Calculated properties

| formula | system | theory | hydrogen-bond number N_HB (donor: outer waters, acceptor: solute) |
|---|---|---|---|
| aqueous-phase [Zr(C₆H₈N₃O₂)(OH)₃(H₂O)] | capped octahedral, singlet, ligand bound by 1 amine N, 1 carboxyl O and 1 ring N, protonated at ring N; ligand, in any protonation state: L-histidinate | B3LYP-D4/C-PCM with 12 explicit outer waters | 6 |